Ag5ScY4 in P4/mmm by HSE03 => density of states within about 0.2 eV of the Fermi energy 0.546 states/eV per atom
Mo2Ru4CuAl in R-3m, (11-20) surface, 10.6 Å film by r2SCAN+D3(BJ)+SOC => density of states within about 0.2 eV of the Fermi energy 0.540 states/eV per atom